{"formula": "P interfacial diffusion along the coincidence boundary between Cu(111) and 3C-SiC(111) terminated by Si", "case": "domain-matched at 13:9 surface unit cells, 13.9° twist, SiC carrying strains of -1.4% and -1.4%", "xc": "RPBE", "remark": "the same calculation in r2SCAN missed its lab check; an idealized interface; may depend on the cell's width", "activation energy for migration of the P interstitial or interstitialcy along [-101] [eV]": 0.56, "activation energy for migration of the P interstitial or interstitialcy along [1-21] [eV]": 0.56}